Task: estimate the BEEF-vdW result for Ba4 S2 Sb1 (#63) (remark: doubtful: it includes the strain energy of another functional's geometry).
Answer: enthalpy of formation -1.61 eV/atom

Q: What does HSE06 give for the Ca1 Nb1 O4(110) surface (#2) (3.7 Å thick)?
A: The electron affinity (EA) is 2.65 eV.

Task: estimate the r2SCAN result for the Al2 C4 Ta1 Ti1(010) surface (#12) (7.7 Å thick).
Answer: avg. NN distance rNN 2.094 Å, distance between the top and bottom atomic planes of the slab 6.434 Å and shortest interatomic contact 2.032 Å

Task: estimate the LDA result for Br6 Cu1 Ru1 (#12).
Answer: density of states within about 0.2 eV of the Fermi energy 0.913 states/eV per atom, spin polarisation of the electronic states near the Fermi level -19.52 % and maximum atom-resolved spin moment 0.916 Bohr magnetons

Q: What does PET-OMat-S (machine-learned potential) give for Fe1 Ni6 Pt1 (#187)?
A: The incompressibility is 188 GPa.

Q: What does vdW-DF2 give for Cu4 Ga1 In1 Zr10 (#65) (remark: doubtful: it includes the strain energy of another functional's geometry)?
A: The enthalpy of formation is -0.13 eV/atom.

Task: estimate the PBEsol result for alpha-cristobalite germanium dioxide.
Answer: harmonic average of the effective mass of holes over crystal directions 2.726 mₑ

Task: estimate the mTASK result for the Al2 B2 Mn3(100) surface (#65) (5.7 Å thick).
Answer: calculated bandgap energy 0.00 eV

Task: estimate the PBEsol result for C3 Ca2 (#58).
Answer: ε∞ (isotropic average) 6.185 and polarization-averaged long-wavelength refractive index 2.487

Q: What does r2SCAN give for the Ge1 O4 Si1(001) surface (#113) (11.2 Å thick)?
A: The calculated smallest direct gap is 1.630 eV.

Task: estimate the LDA result for Al1 Co2 Cu5 (#25).
Answer: density of states within about 0.4 eV of the Fermi energy 0.834 states/eV per atom, spin polarisation of the electronic states near the Fermi level -48.31 % and maximum atom-resolved spin moment 1.296 Bohr magnetons

Task: estimate the HISS result for the v_{La}^{0} defect (site 4 of 5) in Ag1 Al3 La12 (#123) (supercell of 32 atoms).
Answer: density of states within about 0.4 eV of the Fermi energy 0.930 states/eV per atom

Task: estimate the LDA result for Cd8 S1 Se1 Te6 (#8).
Answer: calculated HOMO-LUMO energy gap ΔEHL 0.097 eV

Q: What does r2SCAN+SOC give for the In_{Al} defect (site 1 of 3) in Al3 Au1 Ni4 (#123) (substituted fraction x = 1/12)?
A: The substitution energy is 1.78 eV.

Q: What does HSE06 give for Sn substituting for Ga in LiZn2GaSe4 (I-42m) (1 in 4) (remark: doubtful)?
A: The total magnetization of the cell is 0.500 Bohr magnetons and the maximum atom-resolved spin moment is 0.093 Bohr magnetons.

Task: estimate the r2SCAN result for the (100) surface of V4WRu (Cmmm) (8.4 Å film).
Answer: density of states within about 0.2 eV of the Fermi energy 0.857 states/eV per atom

Task: estimate the SOGGA result for the Mo_{Bi} defect in Bi2 S1 Y3 (#164) (substituted fraction x = 1/8).
Answer: density of states within about 0.4 eV of the Fermi energy 0.475 states/eV per atom

Task: estimate the PBEsol result for Cd2 Mg2 S3 Se1 (#38).
Answer: incompressibility 57 GPa

Q: What does PBEsol give for NaB6C (Amm2)?
A: The harmonic average of the effective mass of holes over crystal directions is 0.545 mₑ, the isotropic shear modulus μ (Hill approximation) is 176.6 GPa, the polycrystalline Young's modulus (Hill) is 404.9 GPa, the maximum zone-centre phonon frequency ω_max of the modelled cell is 1458 cm^-1, the νH is 0.146 and the isotropic aggregate VP is 12.81 km s⁻¹.

Task: estimate the r2SCAN result for the Cl_{O} defect in Au1 Ni3 O1 (#221) (substituted fraction x = 1/7).
Answer: lattice parameter a 3.868 Å, average distance from the dopant site to its 6 nearest neighbors 2.072 Å and ΔV/V (per-atom volumes) 2.818 %

Task: estimate the MACE-MPA-0 (machine-learned potential) result for Bi1 In1 Se2 (#8).
Answer: incompressibility 30 GPa

Task: estimate the PBEsol result for the (10-11) surface of Rh2Ni3 (R-3m) (8.9 Å film).
Answer: specific surface energy 2.55 J/m2

Q: What does HSE06 give for the Co1 Ru1 Sc6(100) surface (#139) (6.7 Å thick)?
A: The density of states within about 0.2 eV of the Fermi energy is 0.554 states/eV per atom, the spin polarisation of the electronic states near the Fermi level is 40.92 % and the maximum atom-resolved spin moment is 1.659 Bohr magnetons.

Q: What does r2SCAN give for Se4 Si1 Y5 (#87)?
A: The volume per atom is 24.3 Å³ per atom.

Q: What does r2SCAN give for the Al_{Cr}^{0} defect in Al1 Cr1 Ga2 O6 (#146) (supercell of 40 atoms)?
A: The total magnetization of the cell is 9 Bohr magnetons and the maximum atom-resolved spin moment is 2.565 Bohr magnetons.

Task: estimate the PBEsol result for a (010)-cut slab of Hf1 Nb1 Zr3 (around 14 Å in thickness, indices relative to the ordered structure's axes, outermost Zr exchanged for Ta).
Answer: calculated bandgap energy 0.00 eV

Q: What does SG4 give for the Pb_{Sc} defect in CrB-type scandium monosilicide (substituted fraction x = 1/14)?
A: The density of states within about 0.4 eV of the Fermi energy is 0.535 states/eV per atom.

Q: What does r2SCAN give for the (11-20) surface of Mn2AuN (R-3m) (4.3 Å film)?
A: The density of states within about 0.2 eV of the Fermi energy is 0.605 states/eV per atom, the spin polarisation of the electronic states near the Fermi level is 13.23 % and the maximum atom-resolved spin moment is 3.743 Bohr magnetons.

Task: estimate the r2SCAN result for the S_{O} defect in N1 O1 P1 (#9) (substituted fraction x = 1/12).
Answer: lattice parameter a 6.620 Å, b lattice parameter 6.620 Å, c lattice constant 4.726 Å, average distance from the dopant site to its 2 nearest neighbors 2.052 Å and ΔV/V (per-atom volumes) 2.854 %

Q: What does HSE06 give for Rh substituting for Co in Cr2Co (I4/mmm) (1 in 9)?
A: The substitution energy is -0.59 eV.

Task: estimate the HSE06 result for a neutral F vacancy (site 1 of 2) in KBaVF6 (P3m1) (27-atom cell) (remark: doubtful).
Answer: calculated largest Eg near the Fermi energy 2.738 eV

Task: estimate the HSE06 result for the (101) surface of ZrV2Ga4 (I4/mmm) (8.0 Å film).
Answer: WF 4.61 eV